{"formula": "Sc3InAl2N6", "sg": "No. 5", "case": "-3% uniaxial deformation along [001]", "xc": "PBEsol", "direction-averaged hole mass mh (harmonic mean) [m_e]": 0.512, "E(ε) − E(0) [meV atom⁻¹]": 12.03, "σ_uniaxial (tensile > 0) [GPa]": -12.22}
{"formula": "Ba2ZrTiO6", "sg": "No. 123", "case": "+1.5% uniaxial deformation along [110]", "xc": "r2SCAN", "remark": "doubtful", "direction-averaged hole mass mh (harmonic mean) [m_e]": 1.343}
{"formula": "low quartz (silicon dioxide)", "xc": "PBE", "remark": "doubtful", "direction-averaged hole mass mh (harmonic mean) [m_e]": 3.200}
{"formula": "ordered GaTe0.25Se0.75", "sg": "No. 156", "case": "+1.5% uniaxial deformation along [1-100]", "xc": "PBE+D4", "remark": "doubtful: the gap is so narrow that the bands may be inverted", "direction-averaged hole mass mh (harmonic mean) [m_e]": 0.109}
{"formula": "HfSi7C8", "sg": "P3m1", "xc": "PBE", "remark": "doubtful", "direction-averaged hole mass mh (harmonic mean) [m_e]": 0.841}
{"formula": "Ga2AlSb3", "sg": "No. 186", "xc": "PW91", "remark": "doubtful: the gap is so narrow that the bands may be inverted", "direction-averaged hole mass mh (harmonic mean) [m_e]": 0.062}
{"formula": "cubic magnesium germanide", "case": "pressure: 2 GPa", "xc": "PBE", "direction-averaged hole mass mh (harmonic mean) [m_e]": 0.122, "lab value": "Mg2Ge (CaF2 type, Fm-3m) at ambient pressure: hole mass 0.31 m_e (single value for the two degenerate upper valence bands)"}
{"formula": "ZrO2 (zirconium dioxide)", "sg": "No. 225", "case": "at the lattice parameters of CeO2", "xc": "PBEsol", "direction-averaged hole mass mh (harmonic mean) [m_e]": 0.721, "isotropic shear modulus μ (Hill approximation) [GPa]": 52.78, "VRH Young's modulus [GPa]": 134.8, "elastic stiffness constant C11 [GPa]": 329.1, "elastic stiffness constant C12 [GPa]": -13.11, "lab value": "unstrained ZrO2 (cubic, Fm-3m): Young's modulus 210 GPa, C11 410 GPa (single crystal, Y2O3-stabilised, 4-20 wt% Y2O3), C12 110 GPa (single crystal); unstrained ZrO2 (monoclinic, P21/c): shear modulus 96.3 GPa (polycrystal, 298 K)"}
{"formula": "Ca2GeO4 (calcium orthogermanate)", "sg": "No. 14", "xc": "RPBE", "direction-averaged hole mass mh (harmonic mean) [m_e]": 7.468}
{"formula": "Pb6SeS5", "sg": "No. 12", "case": "ε_biax = -1.5% in the (010) plane", "xc": "GLLB-SC", "direction-averaged hole mass mh (harmonic mean) [m_e]": 0.170}
{"formula": "CaIn2Si2O8", "sg": "No. 165", "xc": "PBE", "remark": "doubtful", "direction-averaged hole mass mh (harmonic mean) [m_e]": 3.468}
{"formula": "InAlO3", "sg": "No. 155", "xc": "PBE", "remark": "doubtful", "direction-averaged hole mass mh (harmonic mean) [m_e]": 1.814}
{"formula": "MgZnRh4O8", "sg": "No. 216", "xc": "PBEsol+U", "direction-averaged hole mass mh (harmonic mean) [m_e]": 2.708}
{"formula": "H2YGaO4", "sg": "No. 6", "case": "ε_biax = -1% in the (001) plane", "xc": "PBE", "remark": "doubtful", "direction-averaged hole mass mh (harmonic mean) [m_e]": 1.931}
{"formula": "SrPbF4", "sg": "R-3m", "case": "+1% biaxial strain in the (0001) plane", "xc": "PBE", "remark": "doubtful", "direction-averaged hole mass mh (harmonic mean) [m_e]": 5.744}
{"formula": "Ba3HfTi2O9", "sg": "No. 25", "case": "+1.6% biaxial strain parallel to (001), zero out-of-plane strain", "xc": "r2SCAN", "remark": "doubtful", "direction-averaged hole mass mh (harmonic mean) [m_e]": 1.316, "E(ε) − E(0) [meV atom⁻¹]": 7.964}